Simulation summary

NiP/3C-SiC (110); r2SCAN with HSE06 band edges (remark: this method failed its lab check); ΦBn 0.35 eV; ΦBp 1.87 eV
RhTe2/InP (001); r2SCAN with HSE06 band edges (remark: this method failed its lab check); ΦBn 0.53 eV; ΦBp 0.80 eV
F-43m NiMnSb(111) on P63/mmc WS2(0001); r2SCAN+rVV10 with HSE06 band edges (remark: this method failed a lab check: a barrier's change between two metals on one substrate); ΦBn 0.53 eV; ΦBp 0.97 eV
amorphous Sc0.6Y0.4O1.5 on monolayer MoS2; r2SCAN with hybrid band edges (remark: a learned potential made the glass; this method failed its lab check); conduction band discontinuity (barrier for electrons) 3.191 eV; valence band discontinuity (barrier for holes) 0.532 eV
Pnma IrGe (001) contact on Pca21 HfO2 (100); r2SCAN+rVV10 with HSE06 band edges (remark: this method failed a lab check: a barrier's change between two metals on one substrate); ΦBn 1.85 eV; ΦBp 4.19 eV
Nb/Ga2AsSb (110); r2SCAN with HSE06 band edges (remark: this method failed a lab check: a barrier's change between two contacts on one III–V crystal; this method failed a lab check: a barrier's change between two nitrides or other such compounds on Si or Ge); ΦBn 0.09 eV; ΦBp 0.32 eV
WSi2 on Si(110), with segregated Pd; r2SCAN with HSE06 band edges (remark: this method failed its lab check); ΦBn 0.55 eV; ΦBp 0.57 eV
Y2O3 on ML WSe2; r2SCAN with hybrid band edges (remark: a learned potential made the glass; this method failed its lab check); conduction band discontinuity (barrier for electrons) 2.55 eV; valence band discontinuity (barrier for holes) 1.151 eV
Pm-3m NiAl (110) contact on Fm-3m K2Te (110); r2SCAN+rVV10 with HSE06 band edges (remark: this method failed a lab check: a barrier's change between two metals on one substrate); ΦBn 0.77 eV; ΦBp 2.02 eV
Pt dopant on the interfacial Zr site of the ZrB2(0001)/GaN(0001) contact, areal density 2.85 × 10¹⁴ cm⁻²; HSE06 hybrid DFT (remark: the cell has a built-in field; a lone dopant may differ; an idealized interface; the same calculation in r2SCAN failed its lab check on Si and Ge); electron barrier height 1.04 eV; p-type Schottky barrier height 2.16 eV
P4/mmm TiAlN2 (001) [rock salt (100)] contact on Fdd2 Au2O3 (010); r2SCAN+rVV10 with HSE06 band edges (remark: this method failed a lab check: a barrier's change between two metals on one substrate); ΦBn 1.27 eV; ΦBp 1.23 eV
Ti2AlN/ZnO (0001); r2SCAN with HSE06 band edges (remark: this method failed its lab check); ΦBn -1.68 eV; ΦBp 4.18 eV
LaH2 on InP(110); r2SCAN with HSE06 band edges (remark: this method failed its lab check); ΦBn 0.15 eV; ΦBp 1.18 eV
P4/nmm CuMnAs(110) on 4H SiC(0001)A; r2SCAN+rVV10 with HSE06 band edges (remark: this method failed a lab check: a barrier's change between two metals on one substrate); ΦBn 1.59 eV; ΦBp 1.55 eV
ScNi on H-terminated diamond(001); r2SCAN with HSE06 band edges (remark: this method failed its lab check); ΦBn 3.65 eV; ΦBp 1.64 eV
AgZn/ZnSe (110); r2SCAN with HSE06 band edges (remark: this method failed its lab check); ΦBn 0.99 eV; ΦBp 1.30 eV
Ir2Si/Si (110); r2SCAN with HSE06 band edges (remark: this method failed its lab check); ΦBn 0.68 eV; ΦBp 0.44 eV
Im-3m Fe (100) contact on C2/c Ba2ZnO3 (001); r2SCAN+rVV10 with HSE06 band edges (remark: this method failed a lab check: a barrier's change between two metals on one substrate); ΦBn 1.15 eV; ΦBp 3.32 eV
PtAl2/InP (001); r2SCAN with HSE06 band edges (remark: this method failed its lab check); ΦBn 0.55 eV; ΦBp 0.78 eV
Cr (110) bonded to ZnGa2O4 (001); r2SCAN+rVV10 with HSE06 band edges; ΦBn 0.57 eV
TaSi2/CdS (0001); r2SCAN with HSE06 band edges (remark: this method failed a lab check: a barrier's change between two contacts on one III–V crystal; this method failed a lab check: a barrier's change between two nitrides or other such compounds on Si or Ge); ΦBn 0.03 eV; ΦBp 2.13 eV
Fm-3m Rh (111) contact on Fm-3m K2PtCl6 (111); r2SCAN+rVV10 with HSE06 band edges (remark: this method failed a lab check: a barrier's change between two metals on one substrate); ΦBn 0.34 eV; ΦBp 2.59 eV
ScPd/Si (111); r2SCAN with HSE06 band edges (remark: this method failed its lab check); ΦBn 0.25 eV; ΦBp 0.87 eV
Al0.6Si0.4O1.7 on InAlAs2; r2SCAN with hybrid band edges (remark: a learned potential made the glass; this method failed its lab check); conduction band discontinuity (barrier for electrons) 2.585 eV; valence band discontinuity (barrier for holes) 4.193 eV